rhombohedral SnHgS$_2$ [R3m] by PBEsol => formation energy -0.2 eV per atom
monoclinic Na$_2$Li$_2$ZrO$_4$ [C2/m] by MACE-MPA-0 (machine-learned potential) => formation energy -2.4 eV per atom
rhombohedral Ba$_2$Cd$_3$Ge [R$\bar{3}$m] by SCAN+rVV10 => formation energy -0.4 eV per atom
orthorhombic TaZrMo$_2$P$_4$ [Pmm2] by r2SCAN+SOC => formation energy -0.9 eV per atom
tetragonal ZrCo$_2$Sb$_2$ [I4/mmm] by MACE-MPA-0 (machine-learned potential) (remark: doubtful: it relaxed to a cell whose proportions differ from the given one's by over 8%) => formation energy -0.1 eV per atom
KMgVO4 [Cmcm] by MS1 => formation energy -2.5 eV per atom
monoclinic HfSn$_2$Se$_6$ [C2/m] by r2SCAN (remark: doubtful: it includes the strain energy of another functional's geometry) => formation energy -0.8 eV per atom
monoclinic Li$_5$InO$_4$ [C2/m] by r2SCAN => formation energy -1.9 eV per atom
tetragonal BaIrRhC$_2$ [I$\bar{4}$m2] by PET-OMat-S (machine-learned potential) => formation energy 0.1 eV per atom
tetragonal CaHgC$_4$N$_4$S$_4$ [I$\bar{4}$] by PBEsol => formation energy -0.1 eV per atom
tetragonal ZrTi$_2$N$_3$ [P4/nmm] by rev-vdW-DF2 (remark: doubtful: it includes the strain energy of another functional's geometry) => formation energy -1.9 eV per atom
tetragonal Ca$_2$Sn$_2$SiP [P4mm] by LDA (remark: doubtful: it includes the strain energy of another functional's geometry) => formation energy -0.5 eV per atom
orthorhombic BaMgAuGa$_2$ [Imm2] by PBEsol => formation energy -0.5 eV per atom
hexagonal SrPt$_5$ [P6/mmm] by PET-OMat-S (machine-learned potential) => formation energy -0.6 eV per atom
monoclinic Pb$_3$Sn$_2$CdTe$_6$ [C2/m] by MS2 (remark: doubtful: it includes the strain energy of another functional's geometry) => formation energy -0.3 eV per atom
BeCd3Te4 [I-42m] by PBEsol => formation energy -0.4 eV per atom